Calculated properties

[PBEsol] SnSiGe2 in I-42d, +3% biaxial strain in the (001) plane: out-of-plane strain normal to (001) = -2.566 %
[r2SCAN] ZrSSe, sheet, +2% biaxial strain in its plane: me* = 0.51 m_e
[r2SCAN] huntite-type YFe3B4O12 in R32: magnetic moment per atom = 0.25 Bohr magnetons per atom
[HSE06@PBE] Ga6 S3 Se2 Te1, sheet, +1.6% uniaxial strain along a shortest lattice vector, other dimensions held: computed Eg^dir = 2.617 eV
[PBE] tetragonal Ca1 Li1 Si1 in P4/nmm (remark: doubtful: it includes the strain energy of another functional's geometry): formation energy per atom = -0.30 eV/atom
[r2SCAN+rVV10] tetragonal Cd1 O4 Sn2 Zn1 in P4mm, on the lattice of MgSn2ZnO4: average distance from each atom to its closest neighbor = 2.116 Å, Cd-site bond length averaged over the 4 nearest neighbours = 2.203 Å
[r2SCAN] hexagonal Cd1 S1 in P63mc, on the lattice of CdSe: computed Eg = 1.30 eV [expt.: unstrained Cd1 S1 (P63mc): band gap 2.4 eV (295 K)]
[HSE06@PBE] monoclinic Bi1 Sb3 Se1 Te5 in Cm, -1.2% biaxial strain in the (100) plane (remark: doubtful: the gap is so narrow that the bands may be crossed or inverted): computed Eg^dir = 0.122 eV
[PBEsol] rhombohedral S8 Sn3 Ti1 in R-3m: density = 4.114 g/cm^3, average distance from each atom to its closest neighbor = 2.497 Å, a-axis lattice constant = 7.323 Å, unit-cell parameter c = 17.22 Å, Ti-site bond length averaged over the 6 nearest neighbours = 2.448 Å
[PBE+D3] rhombohedral ordered InTe0.5Se0.5 in R3m: elastic stiffness coefficient c44 = 9.07 GPa
[MACE-MPA-0 (machine-learned potential)] tetragonal Ca2 O6 Sn1 Ti1 in P4/mmm: formation energy per atom = -2.72 eV/atom
[LAK] hexagonal Mo1 Se8 Sn3 in P-6m2: DOS within ~0.4 eV of EF = 0.354 states/eV per atom
[PBEsol] antifluorite K2O in Fm-3m, -1.6% uniaxial strain along [111]: computed Eg = 1.85 eV
[HSE06@PBE] orthorhombic Mg6 S3 Se1 Te2 in Pmm2: computed Eg = 2.70 eV
[PET-OMAD-S (machine-learned potential)] rhombohedral Al7 As3 P4 in R3m, R3m order with 43% unlike pairs: atomic volume = 21.5 Å3/atom
[HSE06@PBE] wurtzite GaAs in P63mc: computed Eg^dir = 1.390 eV [expt.: GaAs (cubic, F-43m): band gap 1.4 eV (298 K)]